Simulation summary

formula	space group	functional	volume per atom [Å³ per atom]
CsZr₂(AsO₄)₃	No. 167	DFT-r2SCAN	16.5
K₃Ca₂OsO₆	No. 12	DFT-r2SCAN	14.7
C12H16Cl2MnN2O3	P-1	r2SCAN+rVV10	10.3
Na₂CeScCl₈	No. 10	r2SCAN+U	27.4
La₃YSc₄O₁₂	No. 6	DFT-r2SCAN	13.1
Mg₂ZnSn	No. 123	DFT-r2SCAN	20.2
Ti₃Rh₂Zn	No. 164	DFT-r2SCAN	15.1
Ag₃Cd₄	No. 71	DFT-r2SCAN	19.0
YRu₂Ge₃	No. 63	DFT-r2SCAN	17.7
La₂Pt₂Bi	No. 127	r2SCAN+rVV10	25.1
K₂YPuS₄	No. 10	r2SCAN+rVV10	26.2
Ca6Ge2O	P21/c	DFT-r2SCAN	25.1